Formula & Space group & System & Functional & Remark & Result \\
\hline
Nb4V2C3 & P31m & (10-10) surface, 9.1 Å film & HSE & - & density of states within about 0.2 eV of the Fermi energy 0.380 states/eV per atom \\
HfTa2Nb2 & R-3m & (10-11) surface, 11.7 Å film & r²SCAN+SOC & - & density of states within about 0.2 eV of the Fermi energy 1.417 states/eV per atom \\
RhIr$_{3}$ & - & (111) film, ~9 Å thick & TM & doubtful & density of states within about 0.2 eV of the Fermi energy 1.143 states/eV per atom \\
PdAg4Sn & C2/m & (010) surface, 4.3 Å film & GGA-PBEsol & doubtful & density of states within about 0.2 eV of the Fermi energy 0.210 states/eV per atom \\
HfMoSi & P-62m & (10-10) surface, 12.1 Å film & r²SCAN+SOC & - & density of states within about 0.2 eV of the Fermi energy 0.718 states/eV per atom \\
GaIn$_{2}$AgSc$_{4}$ & R$\bar{3}$m, rhombohedral & (10$\bar{1}$0) surface, film thickness 5.6 Å & optPBE-vdW & - & density of states within about 0.2 eV of the Fermi energy 1.262 states/eV per atom \\
Zn$_{2}$YBaGe$_{2}$ & P$\bar{3}$m1, trigonal & - & rev-vdW-DF2 & - & density of states within about 0.2 eV of the Fermi energy 0.596 states/eV per atom \\
GaCr$_{4}$ & I4/m, tetragonal & (101) surface, film thickness 7.9 Å & HSE & - & density of states within about 0.2 eV of the Fermi energy 0.395 states/eV per atom \\
Mo$_{2}$ZrB$_{4}$ & Immm, orthorhombic & (010) surface, film thickness 8.2 Å & r²SCAN+D3(BJ)-ATM & - & density of states within about 0.2 eV of the Fermi energy 0.435 states/eV per atom \\
Mo$_{2}$TaTi & P4mm, tetragonal & (110) surface, film thickness 4.4 Å & r²SCAN & - & density of states within about 0.2 eV of the Fermi energy 1.480 states/eV per atom \\
FeAs$_{4}$ & C2/m, monoclinic & (001) surface, film thickness 13.9 Å & GGA-PBEsol & - & density of states within about 0.2 eV of the Fermi energy 0.419 states/eV per atom \\
Ti5In2Bi & I4/mmm & (100) surface, 8.4 Å film & r²SCAN & - & density of states within about 0.2 eV of the Fermi energy 0.984 states/eV per atom \\
RhNb & P4/mmm, tetragonal & (101) surface, film thickness 4.6 Å & r²SCAN & doubtful: the cells may differ in a second way, such as a distortion that only some of them made, so their differences needn't come from the stated change & density of states within about 0.2 eV of the Fermi energy 1.188 states/eV per atom \\
CoCeGe$_{3}$ & I4mm, tetragonal & - & r²SCAN & - & density of states within about 0.2 eV of the Fermi energy 0.975 states/eV per atom \\
SnTi$_{2}$ & I4/mmm, tetragonal & (001) surface, film thickness 18.0 Å & HSE & - & density of states within about 0.2 eV of the Fermi energy 0.772 states/eV per atom \\
Pd$_{3}$Ca$_{2}$Sb$_{2}$ & C2/m, monoclinic & - & HSE & - & density of states within about 0.2 eV of the Fermi energy 0.332 states/eV per atom \\
HfTiAsP & P-3m1 & (11-20) surface, 3.6 Å film & GGA-PBEsol & - & density of states within about 0.2 eV of the Fermi energy 0.578 states/eV per atom \\
Ni$_{6}$VGe$_{6}$ & P6/mmm, hexagonal & (10$\bar{1}$1) surface, film thickness 3.8 Å & r²SCAN & - & density of states within about 0.2 eV of the Fermi energy 0.653 states/eV per atom; spin polarisation of the electronic states near the Fermi level 10.38 %; highest spin magnetic moment among all atomic sites 2.547 μ_B \\
CaLa2Ir & - & (11-20) film, about 8 Å thick (on the ordered crystal's own axes), with Sr for the outermost Ca & HSE & - & density of states within about 0.2 eV of the Fermi energy 0.912 states/eV per atom \\
Hf4Fe & I4/m & - & HISS & - & density of states within about 0.2 eV of the Fermi energy 0.662 states/eV per atom; spin polarisation of the electronic states near the Fermi level -0.76 %; highest spin magnetic moment among all atomic sites 1.755 μ_B \\
YSc2Cu & - & (110) film, about 8 Å thick (on the ordered crystal's own axes), with Hf for the outermost Sc & GGA-PBEsol & - & density of states within about 0.2 eV of the Fermi energy 1.351 states/eV per atom; spin polarisation of the electronic states near the Fermi level -4.06 %; highest spin magnetic moment among all atomic sites 0.127 μ_B \\
AlMo$_{2}$Ti & F$\bar{4}$3m, cubic & (110) surface, film thickness 11.0 Å & r²SCAN-L & - & density of states within about 0.2 eV of the Fermi energy 0.745 states/eV per atom \\
InAgCa$_{2}$ & Fm$\bar{3}$m, cubic & (110) surface, film thickness 5.3 Å & v2-sregTM & doubtful & density of states within about 0.2 eV of the Fermi energy 0.525 states/eV per atom \\
Ta$_{2}$TiGe$_{6}$ & C222, orthorhombic & - & HSE & - & density of states within about 0.2 eV of the Fermi energy 0.221 states/eV per atom \\
VIr3 & Pm-3m & (311) surface, 6.9 Å film & r²SCAN & - & density of states within about 0.2 eV of the Fermi energy 0.992 states/eV per atom \\
PdRhScMg & - & (110) film, ~11 Å thick & r²SCAN & - & density of states within about 0.2 eV of the Fermi energy 0.457 states/eV per atom \\
VO$_{2}$ & Cmcm, orthorhombic & (110) surface, film thickness 14.0 Å & GGA-PBEsol & - & density of states within about 0.2 eV of the Fermi energy 0.462 states/eV per atom; spin polarisation of the electronic states near the Fermi level 98.98 %; highest spin magnetic moment among all atomic sites 1.299 μ_B \\
Al$_{12}$V & Im$\bar{3}$, cubic & (001) surface, film thickness 11.3 Å & r²SCAN+rVV10 & doubtful: the cells may be in different spin or electronic states, so their differences needn't come from the stated change & density of states within about 0.2 eV of the Fermi energy 0.450 states/eV per atom \\
Pd$_{2}$Nb & - & (010) film, roughly 10 Å in thickness, outermost Pd sites occupied by Ni & HSE & - & density of states within about 0.2 eV of the Fermi energy 0.557 states/eV per atom \\
PtRhW & Imm2, orthorhombic & - & HSE12s & - & density of states within about 0.2 eV of the Fermi energy 0.447 states/eV per atom; average Fermi velocity 7.471 10⁵ m/s \\
Al$_{4}$RhGe & I4$_{1}$/amd, tetragonal & (110) surface, film thickness 8.4 Å & r²SCAN & - & density of states within about 0.2 eV of the Fermi energy 0.284 states/eV per atom \\
Zn$_{2}$PtCo & Fm$\bar{3}$m, cubic & - & mBEEF & - & density of states within about 0.2 eV of the Fermi energy 0.387 states/eV per atom; average Fermi velocity 5.701 10⁵ m/s \\